Computed values

With HSE, we obtain for Zr$_2$MoWGe$_4$Si$_4$ (C222, orthorhombic) a near-Fermi-level density of states (DOS, window half-width ≈ 0.4 eV) of 0.181 states/eV per atom, a Hill-averaged shear modulus G$_H$ of 107.2 GPa, a Hill-averaged Young's modulus of 257.5 GPa, a Poisson's ratio (Voigt–Reuss–Hill average) of 0.201, a polycrystalline P-wave velocity of 6.132 km/s and a shear sound speed (polycrystalline) of 3.753 km/s.
With r²SCAN, we obtain for Na$_2$TlPS$_4$ (I$\bar{4}$2m, tetragonal) (remark: without LO-TO splitting) a highest optical phonon frequency at Γ of 530 1/cm.